First-principles data

Calculations on Zn₄BAsO₄ [I-4] with r²SCAN yield a net magnetization of 0.00 μ_B/atom. Calculations on BrCl [Cmcm] with HSE06+D3 yield a net magnetization of 0.00 μ_B/atom. With r²SCAN, we obtain for BePtIr₂ [P4mm] (remark: the magnetic order is undecided) a net magnetization of 0.00 μ_B/atom. Calculations on Li2C3O6(OH)2 [C2/m] with r2SCAN+D4 yield a net magnetization of 0.00 μ_B/atom. With PBEsol, we obtain for CdAuSb [F-43m] a net magnetization of 0.00 μ_B/atom. Calculations on SnMgTe₂ [P3m1] with r2SCAN+rVV10 yield a net magnetization of 0.00 μ_B/atom. With HSE06, we obtain for Ga₄SbAsP₂ [I-4] a net magnetization of 0.00 μ_B/atom. With r2SCAN+rVV10, we obtain for HfCa₂S₄ [Cmmm] a net magnetization of 0.00 μ_B/atom.